First-principles data

ordered CsAl₀.₅Ga₀.₅C₂O₆ in P-1 by DFT-r2SCAN -> onset of strong absorption (10 per μm) 5.890 eV, reflectance at 589 nm 6.408 %, refractive index at 589 nm 1.678, extinction coefficient at 589 nm 0.000, refractive index at 193 nm 1.996, extinction coefficient at 193 nm 0.282
Ti2Ni4CdGa in P4/mmm by AM05 -> formation energy -0.28 eV per atom
Pt₂In in P6₃/mmc, biaxially strained by -2% in the (0001) plane by MS0 -> volume 16.0 Å³ per atom
La₂NiP in Pnma by DFT-r2SCAN -> theoretical band gap 0.00 eV
ordered In₀.₆₂₅Ga₀.₃₇₅P in C2/m by DFT-r2SCAN -> volume 19.2 Å³ per atom
MnAl in P4/mmm, collinear up-up-down state by DFT-PBEsol -> magnetic moment 0.29 μB per atom
ordered Zn₁.₅Cd₀.₅GaNO₂ in P1, ε = +1.5% along [100], all other strain components zero by PET-MAD-S 1.6 (machine-learned potential) -> energy relative to the unstrained cell 2.199 meV/atom, uniaxial stress, positive in tension 3.796 GPa
Ga₂Al₂B₃P₇ in R3m by DFT-HSE06 (remark: doubtful: it includes the strain energy of another functional's geometry) -> formation energy -0.29 eV per atom
ordered Hf₀.₅Zr₁.₅MoSi₂ in Immm by DFT-HSE06 (remark: doubtful: it includes the strain energy of another functional's geometry) -> formation energy -0.88 eV per atom
Sn₃SeTe₂ in I4/mmm, at the lattice parameters of Ge₃SeTe₂ by DFT-r2SCAN -> reflectance at 589 nm 73.36 %, refractive index at 589 nm 3.348, extinction coefficient at 589 nm 5.601, refractive index at 193 nm 1.215, extinction coefficient at 193 nm 2.007
ScRhGeAl₄ in P4/mmm by DFT-r2SCAN -> bulk modulus 108 GPa
ordered Ba₀.₅Ca₀.₅Mg₂Bi₂ in Cmme by DFT-HSE06 -> density 5.942 g/cm³, mean distance to the nearest neighbour 3.074 Å, lattice constant a 6.459 Å, lattice constant b 14.91 Å, lattice constant c 12.88 Å, mean distance from the Bi site to its 4 nearest neighbours 2.951 Å
L11 PtCu in R-3m, -1% uniaxial strain along [11-20] by DFT-r2SCAN -> density of states within about 0.2 eV of the Fermi level 0.386 states/eV per atom, mean Fermi velocity 8.125 10⁵ m/s, energy relative to the unstrained cell 1.289 meV/atom, uniaxial stress, positive in tension -2.838 GPa
Bi₂Te₃ in P2₁/m by DFT-r2SCAN -> mean distance from the Te site to its first shell of neighbours 3.173 Å
WTi₂IrO₈ in Cmm2, under 10 GPa by DFT-PBEsol -> density of states within about 0.4 eV of the Fermi level 0.188 states/eV per atom
Hf₂AlO₅ in Cmcm, at the lattice parameters of Ti₂AlO₅ by DFT (LDA) -> density of states within about 0.4 eV of the Fermi level 0.143 states/eV per atom
Pd8Te in I4/mmm, +0.75% uniaxial strain along [110] by DFT-r2SCAN -> lattice constant a 8.336 Å, lattice constant c 4.051 Å, density 11.55 g/cm³, mean distance to the nearest neighbour 2.765 Å, shortest distance from Pd to its first shell of neighbours 2.760 Å, longest distance from Pd to its first shell of neighbours 2.851 Å
In₂PbFeCl₆ in R-3, ε = -2.4% along [11-20], all other strain components zero by MACE-MPA-0 (machine-learned potential) -> energy relative to the unstrained cell 1.966 meV/atom, uniaxial stress, positive in tension -0.894 GPa
Cd₅HgS₃Se₃ in P3m1 by SevenNet-l3i5 (machine-learned potential) -> bulk modulus 49 GPa
Zr2Mn3Al in R-3m, at 5 GPa by optPBE-vdW -> density of states within about 0.2 eV of the Fermi level 1.058 states/eV per atom
Sr₂LaNbO₆ in C2/m by DFT-HSE06 -> lattice constant a 10.18 Å, lattice constant b 5.965 Å, lattice constant c 5.996 Å, density 5.537 g/cm³, mean distance to the nearest neighbour 2.135 Å, β of the conventional cell 124.1 °
SbTe₂ in C2/m by DFT-r2SCAN -> formation energy -0.06 eV per atom
Co₅PtCu in I4mm by DFT-PBEsol -> density of states within about 0.2 eV of the Fermi level 1.008 states/eV per atom, spin polarisation near the Fermi level -66.99 %, largest spin moment on one atom 1.705 μB
Nb₂Al in I4/mmm by DFT-r2SCAN -> volume 17.4 Å³ per atom